Compound, Symmetry, Functional, Bulk modulus B_0 [GPa]
Heusler LiNi2Ge, Fm-3m, r²SCAN, 148